First-principles data

| Formula | Case | Functional | Remark | Result |
|---|---|---|---|---|
| heavily indium-doped germanium (Fd-3m, 3.12% of sites substituted, 1.4×10²¹ cm⁻³) | periodically doped with neutral impurities, r2SCAN cell parameters from before doping, excluding SOC, CB edge read at the L point | r2SCAN meta-GGA | the same calculation in HSE06 missed its lab check | rise of the absorption edge (undoped host with as many holes in rigid bands) 0.923 eV; optical effective mass (undoped host with as many holes in rigid bands) 0.316 m_e; unscreened plasma energy (undoped host with as many holes in rigid bands) 2.44 eV |
| Ta-substituted InGaZnO$_{4}$ (R3m, 11.1% of the Ga sublattice, 1.4×10²¹ cm⁻³) | layered Ga/Zn ordering, periodically repeated neutral impurities, r2SCAN lattice of the pure host crystal, spin-orbit coupling not included | LAK on r2SCAN geometries | the same calculation in HSE06 missed its lab check | rise of the absorption edge (undoped host with as many electrons in rigid bands) 1.854 eV; optical effective mass (undoped host with as many electrons in rigid bands) 0.627 m_e; unscreened plasma energy (undoped host with as many electrons in rigid bands) 2.45 eV |
| β polymorph of Ga$_{2}$O$_{3}$ (C2/m) with 9.5×10²⁰ niobium atoms per cm³ in place of 2.5% of its gallium atoms | ordered array of neutral impurities, 6 nearest-neighbor O, pure host's r2SCAN lattice, local symmetry C$_{s}$, spin-orbit coupling neglected | r2SCAN meta-GGA | the same calculation in HSE06 missed its lab check; dopant states pin the Fermi level, so the carrier count is an estimate | rise of the absorption edge (undoped host with as many electrons in rigid bands) 0.759 eV; optical effective mass (undoped host with as many electrons in rigid bands) 0.375 m_e; unscreened plasma energy (undoped host with as many electrons in rigid bands) 1.39 eV |
| cubic In$_{2}$O$_{3}$ (space group Ia-3) in which Sb replaces 3.12% of the In atoms (9.5×10²⁰ cm⁻³) | neutral dopant in a periodic supercell, site coordinated by 6 O, undoped r2SCAN lattice parameters, site symmetry -3, without SOC | LAK on r2SCAN geometries | the same calculation in HSE06 missed its lab check; another form is close in energy, and other methods may prefer it | rise of the absorption edge (undoped host with as many electrons in rigid bands) 1.680 eV; optical effective mass (undoped host with as many electrons in rigid bands) 0.463 m_e; unscreened plasma energy (undoped host with as many electrons in rigid bands) 2.39 eV |